Simulation summary

trigonal CdZnSnSb₂Se in P3m1, #156, start: HSE06; G₀W₀@HSE06 with spin-orbit coupling; G₀W₀ margin of the topological class: 0.22 eV; signed inversion gap at the G0W0 level (negative when bands are inverted): -0.22 eV; lasting inversion energy E_inv at the G_0W_0 level: -0.22 eV
orthorhombic SbAs in Pnma, #62, start: HSE06; G₀W₀@HSE06 with spin-orbit coupling; G₀W₀ margin of the topological class: 0.44 eV; signed inversion gap at the G0W0 level (negative when bands are inverted): 0.44 eV; lasting inversion energy E_inv at the G_0W_0 level: 0.44 eV
GaGe2Sb in Pmma, start: HSE06; G₀W₀@HSE06 with spin-orbit coupling; G₀W₀ margin of the topological class: 0.56 eV; signed inversion gap at the G0W0 level (negative when bands are inverted): -0.56 eV; lasting inversion energy E_inv at the G_0W_0 level: -0.56 eV
orthorhombic ZrAsSe in Immm, #71, start: HSE06; G₀W₀@HSE06 with spin-orbit coupling; G₀W₀ margin of the topological class: 0.48 eV; signed inversion gap at the G0W0 level (negative when bands are inverted): -0.48 eV; lasting inversion energy E_inv at the G_0W_0 level: -0.48 eV
orthorhombic SrCdGe in Pnma, #62, start: HSE06; G₀W₀@HSE06 with spin-orbit coupling; G₀W₀ margin of the topological class: 0.26 eV; signed inversion gap at the G0W0 level (negative when bands are inverted): 0.26 eV; lasting inversion energy E_inv at the G_0W_0 level: 0.26 eV
IrCdIn in C2/c, start: HSE06; G₀W₀@HSE06 with spin-orbit coupling; G₀W₀ margin of the topological class: 0.25 eV; signed inversion gap at the G0W0 level (negative when bands are inverted): 0.25 eV; lasting inversion energy E_inv at the G_0W_0 level: 0.25 eV
orthorhombic NaYAu₂As₂ in Pnnm, #58, start: HSE06; G₀W₀@HSE06 with spin-orbit coupling; G₀W₀ margin of the topological class: 0.48 eV; signed inversion gap at the G0W0 level (negative when bands are inverted): -0.48 eV; lasting inversion energy E_inv at the G_0W_0 level: -0.48 eV
triclinic AgSbTe in P1̄, #2, start: HSE06; G₀W₀@HSE06 with spin-orbit coupling; G₀W₀ margin of the topological class: 0.16 eV; signed inversion gap at the G0W0 level (negative when bands are inverted): 0.16 eV